First-principles data

Formula & Case & Method & Remark & Free-surface segregation energy from a substitutional site in bulk Rh (negative if bound) (solute at its most stable site on either fracture surface) [eV] \\
\hline
Ti at the Σ3 (111)[1-10] symmetric tilt grain boundary in fcc Rh & one solute atom per 0.75 nm² & r2SCAN meta-GGA & not checked against measurements; the host has moments that may be an artifact & -0.42 \\